DFT results

Task: estimate the PBE0-D3(BJ)/SMD//B3LYP-D4 result for the rupture of the Si–N linkage of SiF3–N(SiH3)2 (a molecular model of silicon nitride) by H3PO4 and H3O⁺ acting together in water (associative route in 1 M pre-associated etchant with 3 extra explicit solvent waters) (remark: this method missed its lab check).
Answer: Gibbs energy of the reactant complex relative to the separated reactants (25 °C) 29.9 kJ/mol, Gibbs energy of the first transition state relative to the separated reactants (Si-O forms, 25 °C) 36.4 kJ/mol, Gibbs energy of the first intermediate relative to the separated reactants (adduct, 25 °C) 21.8 kJ/mol, Gibbs energy of the second transition state relative to the separated reactants (H transfer, 25 °C) 31.9 kJ/mol, Gibbs energy of the second intermediate relative to the separated reactants (adduct, 25 °C) 14.0 kJ/mol and Gibbs energy of the third transition state relative to the separated reactants (Si-N breaks, 25 °C) 29.8 kJ/mol